Crystal  Space group  Case  Theory  Result
Co3Cu  P3m1  Zn substituting for Cu (site 3 of 3), 11.1% Zn  GGA-PBEsol  density of states within about 0.4 eV of the Fermi level 0.912 states/eV per atom; spin polarisation near the Fermi level -55.29 %; net spin moment of the cell 42.65 μB; largest spin moment on one atom 1.620 μB
CrAl₁₂  No. 204  -  rVV10  density of states within about 0.4 eV of the Fermi level 0.398 states/eV per atom
La₂Pd₃InSn₄  No. 115  Inᵢ× defect, 30-atom cell  r²SCAN  density of states within about 0.4 eV of the Fermi level 0.396 states/eV per atom
Y₂Pd₅Si₂  No. 123  -  GGA-PBEsol  density of states within about 0.4 eV of the Fermi level 0.347 states/eV per atom
Rh2NiZn4  I4/mmm  Au substituting for Zn, 1 in 16  r²SCAN  density of states within about 0.4 eV of the Fermi level 0.305 states/eV per atom
A15 Nb3Pt  Pm-3n  Ta substituting for Pt, 1 in 8  GGA-PBEsol  density of states within about 0.4 eV of the Fermi level 0.994 states/eV per atom
Sc2Rh4Pt2B  I4/mmm  C substituting for B, 1 in 4  r²SCAN+rVV10  density of states within about 0.4 eV of the Fermi level 0.599 states/eV per atom
ZrMnPt2  P4/mmm  neutral Mn-on-Pt antisite, 32-atom cell  r²SCAN  density of states within about 0.4 eV of the Fermi level 0.540 states/eV per atom; spin polarisation near the Fermi level -67.61 %; net spin moment of the cell 26.62 μB; largest spin moment on one atom 3.626 μB
V₁₆SiC₄  No. 12  -  GGA-PBEsol  density of states within about 0.4 eV of the Fermi level 0.793 states/eV per atom
Ca3PtGa3Sn2  P31m  Bi substituting for Sn, 1 in 6  HISS  density of states within about 0.4 eV of the Fermi level 0.215 states/eV per atom
Ba5CaMg4  P4/mmm  Al substituting for Mg (site 2 of 2), 1 in 16  GGA-PBEsol  density of states within about 0.4 eV of the Fermi level 1.065 states/eV per atom
Ag₆TeO₈  No. 148  Hᵢ× defect, 30-atom cell  r²SCAN  density of states within about 0.4 eV of the Fermi level 0.330 states/eV per atom